orthorhombic Ni₆RhPt₅ (space group Immm, No. 71) by DFT-r2SCAN => mean Bader charge (Ni) 0.40 e, mean Bader charge (Rh) -0.08 e, mean Bader charge (Pt) -0.46 e
monoclinic Rb₂AcNpSe₄ (space group P2/m, No. 10) by r²SCAN+rVV10 => mean Bader charge (Rb) 0.79 e, mean Bader charge (Ac) 1.99 e, mean Bader charge (Np) 1.82 e, mean Bader charge (Se) -1.35 e